Calculated properties

At the r2SCAN+rVV10 level, O on Te's site in free-standing monolayer 2H-MoTe2 (remark: not checked against measurements) shows a zero-charge defect formation energy, reservoirs O2 gas and elemental solid Te of -1.85 eV.